| formula | case | method | remark | result |
|---|---|---|---|---|
| CoSi2/Ga2AsSb(110) metal-semiconductor junction | - | r2SCAN with HSE06 band edges | this method failed a lab check: a barrier's change between two contacts on one III–V crystal; this method failed a lab check: a barrier's change between two nitrides or other such compounds on Si or Ge | Schottky barrier height for electrons 0.04 eV; Schottky barrier height for holes 0.37 eV |
| largely disordered Al3Pb electrode on HfO2, interfacial oxygen 4.5 nm⁻² | - | r²SCAN | a learned potential made the glass; this method failed its lab check | WF_eff 3.539 eV |
| boron replacing silicon at the interface between CoSi2(110) and Si(110) | 1.59×10¹⁴ per cm² | r²SCAN | another sort of site lies lower; the contact is strongly strained; the reference site may not be converged; an idealized interface; this method failed its lab check | dopant segregation energy (interface minus Si bulk) -0.59 eV; segregation energy E_seg from the CoSi2 interior -1.44 eV; E(impurity in CoSi2) − E(impurity in Si) 0.85 eV |
| CaMg2As2(10-11) grown on AlInP2(100) [zincblende (110)] | - | r2SCAN+rVV10 | - | work per unit area to separate the interface into two free surfaces 0.58 J m⁻²; shortest distance across the interface 2.50 Å; interfacial dipole -1.32 eV |
| IrNb electrode on Al2O3 | - | r²SCAN | a learned potential made the glass; this method failed a lab check: effective work function on HfO₂ | WF_eff 4.086 eV |
| crystalline Ta3ZrC4 electrode on HfO2, interfacial oxygen 2 nm⁻² | - | r²SCAN | a learned potential made the glass | vacuum work function of the separated metal slab 5.489 eV; unrelaxed W_sep 3.688 J m⁻² |
| ReO3/AlGaN2(0001) metal-semiconductor junction | - | r2SCAN with HSE06 band edges | this method failed its lab check | Schottky barrier height for electrons 1.22 eV; Schottky barrier height for holes 2.96 eV |
| GdGaO3(001) grown on BP(110) | - | r2SCAN+rVV10 | - | work per unit area to separate the interface into two free surfaces 2.41 J m⁻²; shortest distance across the interface 1.44 Å; interfacial dipole -2.26 eV |
| Fe(110) grown on ferroelectric orthorhombic HfO2(110) | - | r2SCAN+rVV10 | this method failed a lab check: work of separation | work per unit area to separate the interface into two free surfaces 2.10 J m⁻² |
| WIr3/GaN(000-1) metal-semiconductor junction | - | r²SCAN | - | interfacial energy 1.66 J m⁻² |
| GaSe on WTeS | - | r2SCAN+rVV10 with HSE06 band edges | this method failed a lab check: barrier for holes | VBO (bottom layer relative to the top layer) 0.312 eV |
| YIn/diamond(110) metal-semiconductor junction | - | r2SCAN with HSE06 band edges | this method failed its lab check | Schottky barrier height for electrons 4.20 eV; Schottky barrier height for holes 1.09 eV |
| BaGeF6(11-20)/AlGaAs2(100) [zincblende (110)] stack | - | r2SCAN+rVV10 with HSE06 band edges | - | VBO (film relative to the substrate) -6.26 eV; CBO (film relative to the substrate) 0.55 eV |
| TiAl3(001) grown on ThS2(100) | - | r2SCAN+rVV10 | - | shortest distance across the interface 2.44 Å; interfacial dipole -0.72 eV |
| NdB6(111) contact on ScAlN2(100) [wurtzite (11-20)] | - | r2SCAN+rVV10 with HSE06 band edges | this method failed a lab check: a barrier's change between two metals on one substrate; 4f levels left out | Schottky barrier height for electrons 1.59 eV; Schottky barrier height for holes 2.62 eV |
| Ir in place of Ni at the interface of NiSi(010) on Si(001) | 1.69×10¹⁴ per cm² | HSE | an idealized interface; the same calculation in r2SCAN failed its lab check | electron Schottky barrier height 0.76 eV; SBH for holes 0.39 eV |